With PBEsol on r²SCAN+rVV10 geometries, we obtain for perovskite-phase BaZrO3 with 1 zinc and 2 tantalum co-substituted for zirconium in every 8 formula units (stress-free P4/mmm structure, most stable ordering found, pseudocubic frame with a ≤ b ≤ c) (remark: this method missed its lab check; its symmetry isn't settled) an electronic dielectric constant along a of 4.97, an optical dielectric constant along the b axis of 4.97 and a clamped-ion dielectric constant in the c direction of 4.97.